First-principles data

r²SCAN run on tantalum nickel boride (TaNiB2) in Pnma, No. 62 finished: shear modulus = 197.1 GPa, Young's modulus = 486 GPa
r2SCAN with spin-orbit coupling run on K-Au-Bi compound K3Au3Bi2 in R-3m, No. 166 finished: band gap with spin-orbit coupling in r2SCAN = 0.56 eV